| formula | symmetry | case | theory | remark | isotropic ²⁹Si hyperfine coupling a [MHz] | axial ²⁹Si hyperfine coupling b (A∥ = a + 2b) [MHz] |
|---|---|---|---|---|---|---|
| diamond cubic elemental silicon | Fd-3m | complex of substitutional Au and interstitial vanadium, charge -1, spin 3/2, about C3v symmetry, nucleus: Si with 4 Si at 2.32 to 2.36 Å, 4.81 Å from the atom with the most spin, mean of 3 alike | DD-PBE0 on HSE06 geometries | sensitive to the k-mesh; the isotropic part lacks core polarization | -16.0 | -0.56 |
| orthorhombic disilicon dinitride oxide | Cmc21 | Ni substitutional on Si (Ni(Si)), charge 0, spin 2, about C1 symmetry, nucleus: Si with 1 O at 1.61 Å and 3 N at 1.71 to 1.75 Å, 3.09 Å from the atom with the most spin | HSE06 hybrid DFT | the isotropic part lacks core polarization | 5.89 | -0.28 |
| 4H-carborundum | - | complex of a Cl substitutional on C and interstitial N (Cl(C)–N(i)), 4H polytype, charge -1, spin 1/2, on the hexagonal site of C, about Cs symmetry, nucleus: Si with 3 C at 1.90 Å, 1 Cl at 1.94 Å and 3 Si at 2.51 Å, with the most spin | HSE06 hybrid DFT | the isotropic part lacks core polarization | -378 | -29.8 |
| quartz (silicon(IV) oxide) | P3221 | Tc substitutional on Si (Tc(Si)), charge 0, spin 1/2, about C2 symmetry, nucleus: Si with 4 O at 1.61 to 1.62 Å, 3.16 Å from the atom with the most spin, mean of 2 alike | DD-PBE0 on HSE06 geometries | the ground state is unsure; the isotropic part lacks core polarization | -17.1 | -1.66 |
| beta-trisilicon tetranitride | P63/m | complex of a C substitutional on Si and a Ti substitutional on Si (C(Si)–Ti(Si)), charge -1, spin 1/2, about Cs symmetry, nucleus: Si with 4 N at 1.73 to 1.74 Å, 4.74 Å from the atom with the most spin | HSE06 hybrid DFT | the isotropic part lacks core polarization | -3.78 | -0.35 |
| hafnon (hafnium(IV) silicate) | - | complex of a Si-on-Hf antisite and a Si-on-Hf antisite (Si(Hf)–Si(Hf)), charge +2, spin 1, about C1 symmetry, nucleus: Si with 4 O at 1.60 to 1.68 Å, part of the defect, 3.99 Å from the atom with the most spin | HSE06 hybrid DFT | the isotropic part lacks core polarization | 0.11 | -0.18 |
| zinc-blende SiGe | F-43m | Re on Si's site, an ordered alloy, charge 0, spin 1/2, about D2d symmetry, nucleus: Si with 4 Ge at 2.40 to 2.41 Å, 3.94 Å from the atom with the most spin, mean of 4 alike | DD-PBE0 on HSE06 geometries | the isotropic part lacks core polarization | 6.73 | 0.30 |